DFT results

| formula | case | method | remark | length of the F atom's shortest bond, to Ti [Å] | Bader charge of the F atom [e] |
|---|---|---|---|---|---|
| F_N in an amorphous HfO2/amorphous SiO2 stack between TiN(001) electrodes with 1.7 excess O per nm² | in the electrode's outer plane at interface 1 (with the amorphous HfO2), at a site bonded to 5 Ti, 8.6×10¹³ per cm² | r²SCAN | one site in one model | 2.240 | -0.86 |